We ran PET-OMat-S (machine-learned potential) on rhombohedral B1 In1 P1 Sb1 (R3m, rhombohedral) and found that its mean atomic volume is 22.3 Å^3/atom.